[PBEsol] NaLiMnI2Br2 in No. 5: volume = 32.2 Å³/atom
[HSE12s] Ni3Pt in P63/mmc (remark: doubtful: the cell isn't fully relaxed): volume = 13.2 Å³/atom